Computed values

* (101)-oriented alpha-cristobalite SiO2 with 4.9 Q3 Si-OH surface sites per nm², band of the Hf-N stretch of NH2 bonded to Hf (mixed with the motion of the slab's own bonds; one mode per cell) at the reacting site after the step O-HfCl3* + NH3 → O-HfCl2(NH2)* + HCl (earlier: HfCl4 binds at O-H and loses Cl as HCl), 1.6 nm² per periodic cell: r2SCAN+rVV10 (remark: the product may have lower forms) average length of the stretching bonds 2.054 Å, Cartesian IFC between the bonded atoms in the bond direction 16.0 eV/Å²
* bare Mo(110), band of the Zn-C stretch of CH2 bonded to C and Zn (one mode per cell) at the reacting site after the step ZnEt2 → ZnEt* + Et*, 1.1 nm² cell: GGA-PBEsol (remark: the product may have lower forms) average length of the stretching bonds 1.964 Å
* adsorbate-free Ru(0001), band of the symmetric Ru-Si stretch of Si bonded to three Ru (one mode per cell) at the reacting site after the step SiH2* → SiH* + H* (earlier: SiH4 dissociates at its bond to H, then the fragment gives H to the face), 1.0 nm² per periodic cell: GGA-PBEsol (remark: one H had left the Si atom beforehand, which the equation doesn't show; the product may have lower forms) average length of the stretching bonds 2.339 Å
* β-Si3N4(0001) functionalized with NH2 at 6.0/nm² and NH at 6.0/nm², band of the symmetric N-H stretch of weakly hydrogen-bonded NH2 bonded to Si (one mode per cell) at the reacting site before the step N-H* + B2H6 → N-B2H5* + H2, 1.5 nm² per periodic cell: rev-vdW-DF2 average length of the stretching bonds 1.021 Å